According to PBEsol, hafnium titanate (space group P4/nbm) (-1.6% (001) biaxial strain) has a unit cell dimension a of 4.947 Å, a cell length c of 4.898 Å, a density of 8.044 g/cm^3, a mean nearest-neighbour distance of 1.912 Å, a min. Ti–1NN distance of 1.863 Å and a longest center-to-vertex distance in the Ti coordination polyhedron of 1.863 Å. As measured, unstrained HfTiO4 (Pbcn) has a density of 7.21 g/cm³.
According to PBE, Fe6 In6 Ta1 (space group P6/mmm) has a volume of 16.9 Å³/atom.
At the PBE level, Ge2N2O (space group Cmc21) shows a harmonic mean of the directional hole effective masses of 1.512 m0.
According to optB88-vdW, Ca3 O9 Sn1 Ti2 (space group P4/mmm) (remark: doubtful) has a harmonic mean of the directional hole effective masses of 1.184 m0.